Simulation summary

According to DFT (LDA), Co4NiRh in P3m1, No. 156 has a formation energy per atom of 0.07 eV/atom.